formula	symmetry	system	method	remark	result	measured
O3 Sc2	C2/m	at 4 GPa	PBEsol	-	H − H(R$\bar{3}$c) 50.21 meV atom⁻¹	-
Cu2 In1 O4 Sc1	P2/m	-4.5% uniaxial strain along [100]	PBEsol	-	electron band mass 0.61 m_0	-
Ga1 Pb1 Ti6	P$\bar{6}$m2	at 4 GPa	PBE	doubtful	density of states N(E) averaged over approximately E$_{F}$ ± 0.2 eV 0.828 states/eV per atom	-
ZrSnS2Se2	P2/m	+1.5% biaxial strain in the (100) plane	PBE+D3(BJ)	doubtful: the average over energy may be far from the value at the Fermi level itself, and can even change the other way	density of states N(E) averaged over approximately E$_{F}$ ± 0.2 eV 0.200 states/eV per atom	-
MgZnBr4	-	sheet, on the lattice of MgCdBr4	HSE03	-	CBM depth below vacuum 3.4 eV	-
AlInGa2O6	P-3m1	-1% biaxial strain in the (0001) plane	PBEsol+D3	-	calculated min. direct gap 2.256 eV	-
Al1 C1 Ti3	Pm$\bar{3}$m	-	AM05+SOC	doubtful: it includes the strain energy of another functional's geometry	heat of formation -0.6 eV/atom	-
Ga5 In1 Te6	-	2D slab, -2.4% biaxial strain in its plane	LDA	-	ionisation energy 4.9 eV	-
Ag1 Cl6 Cr1 Cs2	P$\bar{3}$m1	+1% uniaxial strain along [11-20]	PBE	-	maximum site-projected spin moment 2.866 μ_B; strain energy per atom 0.086 meV atom⁻¹; tension-positive uniaxial stress 0.162 GPa	-
RuPdGe	P4/nmm	-	WC	doubtful	maximum site-projected spin moment 0.004 μ_B	-
Ga1 In1 O6 Y2	R3	on the lattice of Sc2InGaO6	GW (G0W0@PBE)	-	calculated min. direct gap 5.364 eV	-
Hf1 N2 Ti1	P$\bar{6}$m2	on the lattice of HfZrN2	r2SCAN	-	density of states N(E) averaged over approximately E$_{F}$ ± 0.2 eV 0.317 states/eV per atom	-
Mg2 O3 Zn1	P3m1	+1.6% biaxial strain in the (0001) plane, other dimensions held	LDA	-	calculated min. direct gap 1.779 eV	-
Co2 Ni1 Ru1 Si8	Cm	-	SevenNet-0 (machine-learned potential)	doubtful: it relaxed to a cell whose proportions differ from the given one's by over 8%	minimum optical phonon frequency ω$_{min}$ at the Γ point (imaginary modes negative) 65.91 cm⁻¹	-
Cu2 Ga1 In1 O4	C2/m	+2% uniaxial strain along [001], other dimensions held	r²SCANh+D4	-	calculated min. direct gap 1.784 eV	-
C1 N1 Nb1 W1	Pm	-	r2SCAN	-	density of states N(E) averaged over approximately E$_{F}$ ± 0.2 eV 0.474 states/eV per atom	-
Al1 Pd3	Pm$\bar{3}$m	-	PBEsol	-	volume 14 A^3/atom	-
anatase-type SnO$_{2}$	I4$_{1}$/amd	+3% uniaxial strain along [001]	LDA	-	cell parameter a 3.942 angstrom; lattice constant c 10.52 angstrom; density 6.126 g/cm3; avg. NN distance r$_{NN}$ 2.040 angstrom; shortest O–neighbor distance in the first coordination shell 2.040 angstrom; maximum first-shell O–neighbour separation r$_{max}$ 2.101 angstrom	unstrained SnO2 (tetragonal, P42/mnm): density 6.85 g/cm³ (298 K)
AgCu2Sn	Amm2	+1.5% biaxial strain in the (100) plane	PBEsol	-	cell parameter a 4.296 angstrom; lattice parameter b 5.745 angstrom; lattice constant c 10.10 angstrom; density 9.425 g/cm3; avg. NN distance r$_{NN}$ 2.674 angstrom; shortest Cu–neighbor distance in the first coordination shell 2.611 angstrom	-
Cd2 Se1 Te1	P3m1	-	HSE06@PBE	-	calculated band gap E$_{g}$ 0.9 eV	-
orthorhombic CrB	-	+2% uniaxial strain along [010]	PBEsol	-	density of states N(E) averaged over approximately E$_{F}$ ± 0.2 eV 0.674 states/eV per atom; Fermi-surface average of v$_{F}$ 3.379 10⁵ m/s; strain energy per atom 5.285 meV atom⁻¹; tension-positive uniaxial stress 10.32 GPa	-
V2CN	P-3m1	-2% uniaxial strain along [0001]	PBEsol	-	mean lateral strain ε$_{lat}$ 0.593 %	-
Nb1 O4 Y1	Cmmm	at 1.5 GPa	HSE06@PBE	-	calculated min. direct gap 4.490 eV	Nb1 O4 Y1 (C2/c) at ambient pressure: band gap 4.1 eV
Cu3 Mn2	C2/m	+1% biaxial strain in the (001) plane	MACE-MPA-0 (machine-learned potential)	-	volume 13 A^3/atom	-